Calculated properties

At the r²SCAN molecular dynamics level, a struck Si lattice atom in Si (space group Fd-3m) (primary knock-on atom with 4 bonds to Si, directed along [-0.49 -1 -0.87], 56° from head-on with a bonded neighbor, aimed 1.4 Å wide of the Si atom 3.6 Å ahead, 144-atom system at 0 K) shows a highest kinetic energy reached by any atom except the primary knock-on atom after a recoil of 6.91 eV of 2.2 eV, a highest kinetic energy reached by any atom except the primary knock-on atom after a recoil of 8.29 eV of 2.4 eV, a highest kinetic energy reached by any atom except the primary knock-on atom after a recoil of 9.95 eV of 4.2 eV, a highest kinetic energy reached by any atom except the primary knock-on atom after a recoil of 11.9 eV of 1.3 eV, a highest kinetic energy reached by any atom except the primary knock-on atom after a recoil of 14.3 eV of 1.1 eV and a highest kinetic energy reached by any atom except the primary knock-on atom after a recoil of 17.2 eV of 2.8 eV.